{"formula": "orthorhombic Fe2 Ge3 Mn3", "sg": "#69", "xc": "optB86b-vdW+SOC", "density of states within about 0.4 eV of the Fermi level [states/eV per atom]": 0.869, "largest spin moment on one atom [μB]": 2.261, "largest orbital moment on one atom, in size [μB]": 0.018}
{"formula": "hexagonal Zn3 Zr1", "sg": "#194", "case": "(0001) surface plane, d_slab = 6.5 Å", "xc": "DFT (r2SCAN)", "calculated band gap [eV]": 0.0}
{"formula": "rhombohedral In6 O12 Re1", "sg": "#148", "case": "neutral Cu at an interstitial site, 38-atom host supercell", "xc": "DFT-PBEsol", "density of states within about 0.4 eV of the Fermi level [states/eV per atom]": 0.225, "spin polarisation near the Fermi level [%]": 54.24, "net spin moment of the cell [μB]": 2.915, "largest spin moment on one atom [μB]": 1.176}
{"formula": "rhombohedral LiN3 (lithium azide)", "sg": "#166", "case": "C substituting for N (1-fold site), substitution level 1/24", "xc": "PBEsol+SOC", "net spin moment of the cell [μB]": 0.998, "largest spin moment on one atom [μB]": 0.352, "largest orbital moment on one atom, in size [μB]": 0.008}
{"formula": "monoclinic Co3 Fe2 Ni4", "sg": "#12", "case": "(100) surface plane, d_slab = 10.0 Å", "xc": "SevenNet-l3i5 (machine-learned potential)", "surface energy [J/m2]": 2.5}
{"formula": "rhombohedral Ag1 Mn1 Se2", "sg": "#160", "xc": "PET-OMat-S (machine-learned potential)", "remark": "not the ground state", "volume [Å³/atom]": 22}
{"formula": "monoclinic As1 Bi1 Te3", "sg": "#11", "xc": "hybrid DFT (HSE06)", "calculated smallest direct gap [eV]": 1.075, "hole mass (harmonic mean over directions) [m_e]": 0.468}
{"formula": "rhombohedral BeTe (beryllium telluride)", "sg": "#166", "case": "Se substituting for Te, substitution level 1/26", "xc": "rVV10", "substitution energy [eV]": -0.8}
{"formula": "monoclinic Ni4 Si1 Sn7 Sr4", "sg": "#8", "xc": "SevenNet-0 (machine-learned potential)", "bulk modulus [GPa]": 59}
{"formula": "orthorhombic C1 Y3", "sg": "#71", "xc": "hybrid DFT (HSE06)", "bulk modulus [GPa]": 58}
{"formula": "monoclinic As3 Cu1 Ge2", "sg": "#8", "case": "S substituting for As (next to 2 Cu and 2 Ge), substitution level 1/15", "xc": "DFT (r2SCAN)", "density of states within about 0.4 eV of the Fermi level [states/eV per atom]": 0.171}
{"formula": "Au2 Bi1 Pd2", "case": "(100) slab, thickness: approx. 14 Å, indexing: ordered cell", "xc": "HSE12", "work function [eV]": 4.8}